First-principles data

1. BaAg$_{4}$Sb$_{3}$ (space group P4/mmm): r2SCAN+rVV10 plasma frequency ω$_{p}$ 3.59 eV, RMS Fermi velocity 6.67 ×10⁵ m/s, ρ·λ 26.4 ×10⁻¹⁶ Ω m²
2. Ca$_{3}$Cu$_{4}$Ge$_{4}$ (space group Immm): DFT-r2SCAN plasma frequency ω$_{p}$ 4.44 eV, RMS Fermi velocity 6.19 ×10⁵ m/s, ρ·λ 16.0 ×10⁻¹⁶ Ω m², lowest Drude plasma frequency 3.85 eV, largest intraband plasma frequency 4.90 eV, product of resistivity and electron mean free path along the most favourable axis 13.4 ×10⁻¹⁶ Ω m²
3. Y$_{3}$Ni$_{2}$B$_{2}$N$_{3}$ (space group I4/mmm): DFT-r2SCAN plasma frequency ω$_{p}$ 3.53 eV, RMS Fermi velocity 4.67 ×10⁵ m/s, ρ·λ 19.2 ×10⁻¹⁶ Ω m², lowest Drude plasma frequency 2.42 eV, largest intraband plasma frequency 3.96 eV, product of resistivity and electron mean free path along the most favourable axis 15.1 ×10⁻¹⁶ Ω m²
4. Ca3Mg4Ge4 (space group Immm): DFT-r2SCAN plasma frequency ω$_{p}$ 1.27 eV, RMS Fermi velocity 3.54 ×10⁵ m/s, ρ·λ 114 ×10⁻¹⁶ Ω m², lowest Drude plasma frequency 0.70 eV, largest intraband plasma frequency 1.48 eV, product of resistivity and electron mean free path along the most favourable axis 86.4 ×10⁻¹⁶ Ω m²
5. La$_{2}$MgRh$_{3}$Ga$_{4}$ (space group P$\bar{4}$m2): DFT-r2SCAN plasma frequency ω$_{p}$ 3.86 eV, RMS Fermi velocity 3.91 ×10⁵ m/s, ρ·λ 13.7 ×10⁻¹⁶ Ω m², lowest Drude plasma frequency 2.20 eV, largest intraband plasma frequency 4.46 eV, product of resistivity and electron mean free path along the most favourable axis 10.4 ×10⁻¹⁶ Ω m²
6. Sr$_{2}$Au$_{2}$BiSb (space group P$\bar{6}$m2): r2SCAN+rVV10 plasma frequency ω$_{p}$ 1.32 eV, RMS Fermi velocity 7.33 ×10⁵ m/s, ρ·λ 225 ×10⁻¹⁶ Ω m², lowest Drude plasma frequency 0.47 eV, largest intraband plasma frequency 1.58 eV, product of resistivity and electron mean free path along the most favourable axis 162 ×10⁻¹⁶ Ω m²
7. Ti$_{13}$Si$_{3}$ (space group Pmm2): DFT-r2SCAN plasma frequency ω$_{p}$ 1.41 eV, RMS Fermi velocity 1.36 ×10⁵ m/s, ρ·λ 37.8 ×10⁻¹⁶ Ω m², lowest Drude plasma frequency 1.27 eV, largest intraband plasma frequency 1.50 eV, product of resistivity and electron mean free path along the most favourable axis 33.2 ×10⁻¹⁶ Ω m²
8. LaCo$_{2}$Ru (space group R$\bar{3}$m): DFT-r2SCAN plasma frequency ω$_{p}$ 2.67 eV, RMS Fermi velocity 2.58 ×10⁵ m/s, ρ·λ 20.3 ×10⁻¹⁶ Ω m², lowest Drude plasma frequency 1.45 eV, largest intraband plasma frequency 3.10 eV, product of resistivity and electron mean free path along the most favourable axis 14.9 ×10⁻¹⁶ Ω m²
9. Zr$_{6}$RuPd (space group I4/mmm): DFT-r2SCAN plasma frequency ω$_{p}$ 3.84 eV, RMS Fermi velocity 3.40 ×10⁵ m/s, ρ·λ 12.2 ×10⁻¹⁶ Ω m², lowest Drude plasma frequency 3.43 eV, largest intraband plasma frequency 4.03 eV, product of resistivity and electron mean free path along the most favourable axis 11.0 ×10⁻¹⁶ Ω m²
10. MgPd9Te2 (space group P4/mmm): DFT-r2SCAN plasma frequency ω$_{p}$ 2.87 eV, RMS Fermi velocity 2.70 ×10⁵ m/s, ρ·λ 18.7 ×10⁻¹⁶ Ω m², lowest Drude plasma frequency 1.66 eV, largest intraband plasma frequency 3.31 eV, product of resistivity and electron mean free path along the most favourable axis 14.1 ×10⁻¹⁶ Ω m²
11. Zr$_{3}$TiNb$_{3}$N$_{8}$ (space group R$\bar{3}$m): DFT-r2SCAN plasma frequency ω$_{p}$ 5.10 eV, RMS Fermi velocity 5.38 ×10⁵ m/s, ρ·λ 11.2 ×10⁻¹⁶ Ω m², lowest Drude plasma frequency 4.32 eV, largest intraband plasma frequency 5.45 eV, product of resistivity and electron mean free path along the most favourable axis 10.2 ×10⁻¹⁶ Ω m²
12. IrPd2Bi4 (space group C2/m): DFT-r2SCAN plasma frequency ω$_{p}$ 4.41 eV, RMS Fermi velocity 6.49 ×10⁵ m/s, ρ·λ 17.8 ×10⁻¹⁶ Ω m², lowest Drude plasma frequency 3.51 eV, largest intraband plasma frequency 5.45 eV, product of resistivity and electron mean free path along the most favourable axis 12.3 ×10⁻¹⁶ Ω m²